Calculated properties

Q: What does CCSD(T)//ωB97X-D3(BJ) give for the dissociative attachment of a free electron to BiBr₂ (gas phase, products BiBr⁻ and Br) (remark: not checked against measurements)?
A: The minimum energy thermochemically required for the reaction at 0 K is 0.43 eV.